Simulation summary

F on O's site next to a vacancy of O in monoclinic HfO2 in P21/c (on the O site with 3 Hf neighbours at a mean 2.08 Å and the O site with 3 Hf neighbours at a mean 2.08 Å, net spin 0 μB at charge +3 and 1 μB at charge +2) was studied in HISS (remark: the pair isn't bound at some charges), where its mass-weighted structural difference ΔQ = (Σ mi ΔR_i²)^½ between charge states +3 and +2 equals 3.71 amu^½ Å and its largest shift in atomic position between the relaxed +3 and +2 charge states equals 0.23 Å.